First-principles data

formula	symmetry	case	method	remark	result
Cu3 Pt1	Pm-3m	coherent twin interface on the (111) plane	PBEsol on r2SCAN geometries	not checked against measurements	fault energy per unit area 21.5 mJ/m²
yttrium	P63/mmc	I_1 stacking fault on (0001)	PBEsol on r2SCAN geometries	not checked against measurements	fault energy per unit area 16.1 mJ/m²
titanium	P63/mmc	coherent twin interface on the (10-11) plane	LDA on r2SCAN geometries	not checked against measurements	fault energy per unit area 110 mJ/m²
gallium nitride	P63mc	I_1 stacking fault on (0001), ε_∥ = −2% (biaxial, in-plane, tension positive)	LDA on r2SCAN geometries	not checked against measurements	fault energy per unit area 17.8 mJ/m²
AlN	P63mc	I2 stacking fault on (0001), in a short supercell	PBEsol on r2SCAN geometries	the same calculation in r2SCAN missed its lab check on alloys	fault energy per unit area 190 mJ/m²
intrinsic stacking fault on (111) in a random diamond-cubic Si0.167Ge0.833 alloy	-	no segregation	PBEsol on r2SCAN geometries	the same calculation in r2SCAN missed its lab check	stacking fault energy 60.7 mJ/m²
cadmium telluride	F-43m	coherent twin interface on the (111) plane, rotation-type twin, biaxially compressed by 2% in the fault plane	PBEsol on r2SCAN geometries	not checked against measurements	fault energy per unit area 4.5 mJ/m²
cadmium	P63/mmc	four-layer ABC-stacked (cubic) inclusion on (0001), upper and lower faces combined	LDA on r2SCAN geometries	not checked against measurements	fault energy per unit area 152 mJ/m²
indium arsenide	P63mc	IDB* inversion domain boundary on (11-20)	HSE06 on r2SCAN geometries	not checked against measurements	fault energy per unit area 171 mJ/m²
InSb	F-43m	shifted antiphase boundary on (110), after sliding sideways from the ideal structure	HSE06 on r2SCAN geometries	not checked against measurements; the cell has little or no gap	fault energy per unit area 410 mJ/m²
zinc	P63/mmc	four-layer ABC-stacked (cubic) inclusion on (0001), upper and lower faces combined	DFT-r2SCAN	not checked against measurements	fault energy per unit area 265 mJ/m²; unrelaxed fault energy 275 mJ/m²
boron nitride	F-43m	intrinsic-type stacking fault on the (111) plane	HSE06 on r2SCAN geometries	-	fault energy per unit area 209 mJ/m²
germanium	Fd-3m	coherent twin interface on the (111) plane, ε_∥ = −2% (biaxial, in-plane, tension positive)	LDA on r2SCAN geometries	not checked against measurements	fault energy per unit area 21.3 mJ/m²
scandium trialuminide	Pm-3m	APB on (111), 1/2[1-10] translation across the fault plane	RPBE on r2SCAN geometries	the same calculation in r2SCAN missed its lab check	fault energy per unit area 487 mJ/m²
carbon	Fd-3m	intrinsic-type stacking fault on the (111) plane, ε_∥ = −2% (biaxial, in-plane, tension positive)	PBEsol on r2SCAN geometries	not checked against measurements	fault energy per unit area 134 mJ/m²
rhenium	P63/mmc	I_1 stacking fault on (0001), compressed by 3% perpendicular to the plane, with the work term for that constant stress included	PBEsol on r2SCAN geometries	not checked against measurements	fault energy per unit area 58.6 mJ/m²
the intrinsic stacking fault on (111) in a random fcc Al0.917Cu0.083 alloy	-	without segregation	PBEsol on r2SCAN geometries	the same calculation in r2SCAN missed its lab check	stacking fault energy 166 mJ/m²
beryllium	P63/mmc	coherent twin interface on the (10-12) plane	RPBE on r2SCAN geometries	not checked against measurements	fault energy per unit area 663 mJ/m²
indium nitride	P63mc	deformation-type intrinsic stacking fault (I2) on (0001), hole concentration 10×10²⁰ cm⁻³	DFT-r2SCAN	not checked against measurements	fault energy per unit area 81.7 mJ/m²
silver	Fm-3m	3-layer microtwin on (111), upper and lower faces combined	RPBE on r2SCAN geometries	not checked against measurements	fault energy per unit area 13.5 mJ/m²
aluminum antimonide	F-43m	coherent twin interface on the (111) plane, rotation-type twin, biaxially compressed by 2% in the fault plane	HSE06 on r2SCAN geometries	not checked against measurements	fault energy per unit area 7.5 mJ/m²
Cu	Fm-3m	coherent twin boundary on (111), under 3% compressive strain along the plane's normal, counting the work against that constant stress	DFT-r2SCAN	not checked against measurements	fault energy per unit area 30.6 mJ/m²
zinc oxide	P63mc	I_1 stacking fault on (0001), at an electron carrier density n_e of 2×10^20 cm^-3	LDA on r2SCAN geometries	not checked against measurements	fault energy per unit area 24.5 mJ/m²
titanium digermanide	Fddd	(001)-plane stacking fault, R = 1/4[110], b < a < c setting	RPBE on r2SCAN geometries	the same calculation in r2SCAN missed its lab check	fault energy per unit area 162 mJ/m²